Simulation summary

Q: What does r2SCAN+rVV10 give for the reaction Cu(acac)2 → Cu(acac)* + acac* (dissociative adsorption) on W(110) surface, no adsorbates or surface termination groups (surface supercell of 1.13 nm²) (remark: crowded by its periodic images; the saddle covers only a later part of the step)?
A: The q_B(reacting W, TS) is 0.29 e and the q_B(reacting Cu, TS) is 0.18 e.